Calculated properties

* amorphous 2:1:2 indium-gallium-zinc oxide, O atom (neighbours Zn at 1.97 Å (which has 4 O), In at 2.11 Å (6 O), In at 2.22 Å (5 O), In at 2.34 Å (6 O); 2.72 Å from the defect) at an O vacancy holding one H (charge +1; as H on metal; the missing O was bonded to 2 In and 2 Zn; nearest metals Zn at 1.8 Å, Zn at 1.9 Å, In at 2.2 Å, In at 2.6 Å and Ga at 3.4 Å): DFT-r2SCAN (remark: such values missed their lab check; a learned potential made the glass; the sign means little, as η is near 1) oxygen-17 quadrupolar coupling C_Q -1.60 MHz, electric field gradient asymmetry parameter 0.83
* a-InGaZnO₄, O atom (bonded to 2 In and 1 Ga; 2.79 Å from the defect) at an O vacancy (charge +2; the missing O was bonded to 1 In, 1 Ga and 1 Zn; nearest metals Zn at 2.3 Å, In at 2.6 Å, Ga at 2.7 Å, Zn at 3.2 Å and In at 3.4 Å): DFT-r2SCAN (remark: such values missed their lab check; a learned potential made the glass) oxygen-17 quadrupolar coupling C_Q 5.14 MHz, electric field gradient asymmetry parameter 0.79